A Re(Si) center in β-Si3N4 (each chemical potential set to the energy per atom of the pure element) was studied in HSE06 hybrid DFT (remark: a hybrid suits this metal reservoir poorly; not checked against measurements), where its E_form at the VBM (q = -3) equals 18.68 eV and its E_form at the VBM (q = -4) equals 23.42 eV.
the acidic hydrolysis of Si(OSiH3)(NH2)2-NHSiH3 (a SiON cluster model) at the Si-N bond by H3O⁺ in aqueous solution (1 M etchant, 3 more waters treated explicitly, associative channel) was studied in ωB97M-V/SMD//B3LYP-D4 (remark: this method missed its lab check; the change with temperature is unreliable; probably overstates the barrier, as another protonated group would leave first; ωB97M-V's Si-N barriers are far below those from measured etch rates), where its Gibbs free energy of activation ΔG‡ at 80 °C for the greatest climb from the reactants or any previously reached minimum equals 52.6 kJ/mol, its log10 of the reaction rate per bond in 1/s from the Eyring equation at 80 °C with 1 M etchant equals 5.1, its Gibbs free energy of activation ΔG‡ at 160 °C for the greatest climb from the reactants or any previously reached minimum equals 56.4 kJ/mol and its log10 of the reaction rate per bond in 1/s from the Eyring equation at 160 °C with 1 M etchant equals 6.2.